Computed values

## a-InGaZnO4 (low density, 5.24 g/cc), Zn atom (bonded to 5 O at 1.91 to 2.21 Å), no defects, quench #1
LAK on r2SCAN geometries results
remark: such values missed their lab check; a learned potential made the glass
C_Q(⁶⁷Zn): -28.2 MHz